Calculated properties

Task: estimate the BEEF-vdW result for La2FeGa10 (Fmmm) (remark: not the ground state).
Answer: density of states within about 0.4 eV of the Fermi level 0.434 states/eV per atom, spin polarisation near the Fermi level -36.83 % and largest spin moment on one atom 1.198 μB

Task: estimate the LDA result for In substituting for Mn (next to 3 Br and 3 Cl) in Mn2Cl2BrI (Cm) (1 in 8) (remark: doubtful: it includes the strain energy of another functional's geometry).
Answer: substitution energy -0.20 eV

Q: What does PBEsol give for a nitrogen-for-oxygen substitution in PuOF (P4/nmm) (1 in 8)?
A: The net spin moment of the cell is 39 μB and the largest spin moment on one atom is 4.253 μB.

Task: estimate the r2SCAN result for LaTl5Te4 (C2/m).
Answer: shortest distance between two atoms 3.138 Å

Q: What does HSE06 give for a nickel-for-zinc substitution (site 4 of 5) in Sr2PtZn7 (C222) (1 in 21)?
A: The density of states within about 0.4 eV of the Fermi level is 0.420 states/eV per atom.

Q: What does PBEsol give for the (100) surface of CdZn2STe2 (I-4m2) (4.2 Å film)?
A: The ionization potential is 5.05 eV.

Q: What does HLE16 give for the (001) MgV4S8 surface (F-43m) (9.7 Å film)?
A: The electron affinity is 7.39 eV.

Q: What does PBEsol give for the (101) Sc3Zn2In surface (P4/mmm) (9.5 Å film)?
A: The theoretical band gap is 0.00 eV.

Q: What does HSE06 give for the (100) tetragonal double perovskite Cs2AgAuCl6 surface (3.6 Å film)?
A: The mean distance to the nearest neighbour is 2.560 Å, the distance between the film's outermost nuclei is 3.233 Å and the shortest distance between two atoms is 2.297 Å.

Task: estimate the WC result for Zr substituting for Ti in Ti3Zn3N (Fd-3m) (1 in 12).
Answer: density of states within about 0.4 eV of the Fermi level 0.724 states/eV per atom

Task: estimate the r2SCAN result for a neutral vacant palladium site (site 1 of 3) in Ba2MgPd4In3 (P-4m2) (30-atom cell, from the pure elements).
Answer: formation energy 1.06 eV

Q: What does HSE06 give for the (110) surface of Ta2VFe (Fm-3m) (10.8 Å film)?
A: The theoretical band gap is 0.00 eV.

Task: estimate the HISS result for the (110) LaYAgCu surface (P4mm) (10.0 Å film).
Answer: density of states within about 0.2 eV of the Fermi level 0.744 states/eV per atom

Q: What does vdW-DF-C09 give for C substituting for S (2-fold site) in stibnite Sb2S3 (Pnma) (1 in 24) (remark: doubtful: it includes the strain energy of another functional's geometry)?
A: The substitution energy is 5.48 eV.

Q: What does r²SCAN+rVV10 give for Mn substituting for Sc (site 2 of 2) in Y2Sc2GaN5 (R3m) (1 in 6) (remark: doubtful: it includes the strain energy of another functional's geometry)?
A: The substitution energy is 3.98 eV.

Q: What does PBEsol give for the (110) FeIr8 surface (I4/mmm) (11.4 Å film)?
A: The surface energy is 3.23 J/m².

Task: estimate the r2SCAN result for Sr2Pd3AuSnGe3 (Cm).
Answer: formation energy -0.67 eV per atom

Task: estimate the r2SCAN result for Fe3Pt2Ni7 (P4/mmm).
Answer: lattice constant a 3.625 Å and lattice constant c 10.78 Å

Q: What does r2SCAN give for the (010) surface of NiSi (Pmmn) (9.8 Å film)?
A: The density of states within about 0.2 eV of the Fermi level is 0.341 states/eV per atom.

Q: What does WC give for the (101) VNi surface (P4/nmm) (10.3 Å film) (remark: doubtful: it includes the strain energy of another functional's geometry)?
A: The surface energy is 3.40 J/m².

Q: What does SOGGA give for an osmium-for-iron substitution (next to 8 Al) in Fe4GaAl3 (Pmmm) (1 in 16) (remark: doubtful: it includes the strain energy of another functional's geometry)?
A: The substitution energy is 0.17 eV.

Q: What does PBEsol give for the (110) surface of Mg5La2Y (I4/mmm) (12.9 Å film)?
A: The surface energy is 0.91 J/m².

Task: estimate the PET-OMat-S (machine-learned potential) result for Al3In5P8 (C2/m).
Answer: volume 20.0 Å³ per atom

Q: What does PBEsol give for a bismuth-for-selenium substitution (next to 5 Ag and 1 Te) in Ag4TeSe5 (I4/m) (1 in 15)?
A: The substitution energy is 0.40 eV.